Simulation summary

Hf2CuGe in P21/m / DFT (r2SCAN) (remark: without LO-TO splitting) / maximum zone-center phonon frequency (no LO-TO splitting) 256 cm⁻¹
YTaN2O in Pnma / SevenNet-l3i5 (machine-learned potential) (remark: without LO-TO splitting) / maximum zone-center phonon frequency (no LO-TO splitting) 795 cm⁻¹
CuGe3As4 in Pmn21 / PET-OMat-S (machine-learned potential) (remark: without LO-TO splitting) / maximum zone-center phonon frequency (no LO-TO splitting) 246 cm⁻¹
CaAuZn2 in Cmcm / PET-MAD-S 1.6 (machine-learned potential) (remark: without LO-TO splitting) / maximum zone-center phonon frequency (no LO-TO splitting) 209 cm⁻¹
MnFe2Ge in F-43m / PET-OMat-S (machine-learned potential) (remark: without LO-TO splitting) / maximum zone-center phonon frequency (no LO-TO splitting) 253 cm⁻¹
Fe5Ga in C2/m / DFT (PBEsol) (remark: without LO-TO splitting) / maximum zone-center phonon frequency (no LO-TO splitting) 333 cm⁻¹
Ti2Mo2Rh in I4/mmm / PET-OMat-S (machine-learned potential) (remark: without LO-TO splitting) / maximum zone-center phonon frequency (no LO-TO splitting) 309 cm⁻¹
Ba2MgP2 in Cmc21 / DFT (PBEsol) (remark: without LO-TO splitting) / maximum zone-center phonon frequency (no LO-TO splitting) 290 cm⁻¹